Crystal, Space group, Theory, Remark, Top optical phonon [cm-1]
TaTi2Si3C6, P3m1, PET-MAD-S 1.6 (machine-learned potential), without LO-TO splitting, 833